DFT results

According to r²SCAN+rVV10, triclinic C15H14BrCuN3O2 (P-1) has a formation energy from the elements of -0.16 eV atom⁻¹.
According to r2SCAN meta-GGA, hexagonal GaMnMoC (P-6m2) has a Mo 4d projected DOS at the Fermi level (states/eV per Mo atom) of 0.94, a Mn 3d projected DOS at the Fermi level (states/eV per Mn atom) of 0.83, a Ga 4s projected DOS at the Fermi level (states/eV per Ga atom) of 0.064, a Ga 4p projected DOS at the Fermi level (states/eV per Ga atom) of 0.14 and a C 2p projected DOS at the Fermi level (states/eV per C atom) of 0.11.